Computed values

We ran MACE-MPA-0 (machine-learned potential) on Cu4ZrS4 (copper zirconium sulfide) (I-42m) and found that its lowest optical phonon at the zone centre (negative if imaginary) is 73.10 cm⁻¹.
We ran DFT (PBEsol) on ordered Hg0.25Zn0.75S0.5Te0.5 (R3m) and found that its lowest optical phonon at the zone centre (negative if imaginary) is 18.71 cm⁻¹.
When Cs2SrMg2S4 (cesium strontium magnesium sulfide) (C2/m) is calculated with HSE06 hybrid DFT, the lowest optical phonon at the zone centre (negative if imaginary) is 35.86 cm⁻¹.
We ran PET-OMat-S (machine-learned potential) on TiMo4 (R-3m) and found that its lowest optical phonon at the zone centre (negative if imaginary) is 194.6 cm⁻¹.
When intermetallic Mo4W5 (P-3m1) (on the lattice of Ta4W5) is calculated with HSE06 hybrid DFT, the lowest optical phonon at the zone centre (negative if imaginary) is 116.5 cm⁻¹.
We ran HSEsol on SrCo2Ge2 (strontium cobalt germanide) (I4/mmm) and found that its lowest optical phonon at the zone centre (negative if imaginary) is 148.4 cm⁻¹.
When Cs2LiMoF6 (cesium lithium molybdenum fluoride) (Fm-3m) is calculated with DFT (PBEsol), the lowest optical phonon at the zone centre (negative if imaginary) is 44.09 cm⁻¹.
When intermetallic Co3Cu (I4/mmm) is calculated with HSE06 hybrid DFT, the lowest optical phonon at the zone centre (negative if imaginary) is -207.3 cm⁻¹.
When MnRuAs4 (manganese ruthenium arsenide) (P2/m) is calculated with r2SCAN meta-GGA (remark: doubtful), the lowest optical phonon at the zone centre (negative if imaginary) is 118.5 cm⁻¹.
We ran GFN1-xTB (tight binding) on Cu7Si (copper silicide) (Fm-3m) (-0.5% uniaxial strain along [110]) and found that its lowest optical phonon at the zone centre (negative if imaginary) is 40.33 cm⁻¹.
When intermetallic HfRuIrAl (F-43m) (+2% uniaxial strain along [111], other dimensions held) is calculated with vdW-DF2, the lowest optical phonon at the zone centre (negative if imaginary) is 141.4 cm⁻¹.
We ran rVV10 on Zr2SSeTe2 (P3m1) (-1% uniaxial strain along [11-20]) and found that its lowest optical phonon at the zone centre (negative if imaginary) is 23.81 cm⁻¹.